Simulation summary

revPBE run on Ca2SeSO6 (space group Pmn2_1) (remark: doubtful: it includes the strain energy of another functional's geometry) finished: energy of mixing from CaSeO3 and CaSO3 in the Pnma structure = 6.269 meV/atom